DFT results

Formula; Symmetry; System; Method; Remark; Result
FeSi-type PtAl; -; point defect Mg_Al, 12.5% Mg; SCAN+rVV10; -; electronic density of states near the Fermi level (within about 0.4 eV) 0.317 states/eV per atom
TaWN; P4/nmm; (100) face, 7.7 Å film; r2SCAN+SOC; -; electron work function 3.97 eV
α-Si3N4; -; point defect Mg_Si (site 1 of 2), 1 in 12; HSE; -; "a-axis length 7.835 Å; c lattice constant 5.676 Å; doped-site bond distance d_avg, averaged over the 4 nearest neighbours 1.968 Å; relative change in mean atomic volume 3.389 %"
Ru2Co5; R-3m; -; GGA-PBEsol; without LO-TO splitting; ω_max(Γ) 275 cm-1
MnFePt2Ni12; P4/mmm; -; r²SCAN; -; "a-axis length 5.074 Å; c lattice constant 7.138 Å"
Hg2SiTe4; I-42m; -; HSE; -; "calculated lowest direct band-gap energy E_dir 1.414 eV; hole eff. mass (directional harmonic avg.) 0.230 m_e"
Sr2CdO3; Imm2; Zn substituting for Cd, 1 in 5; HSE; doubtful: it includes the strain energy of another functional's geometry; substitution energy -0.49 eV
AgIn5; P4/mmm; Mg substituting for In (site 3 of 3), 1 in 20; r²SCAN; -; "a-axis length 3.237 Å; c lattice constant 13.77 Å; doped-site bond distance d_avg, averaged over the 12 nearest neighbours 3.146 Å; relative change in mean atomic volume -1.151 %"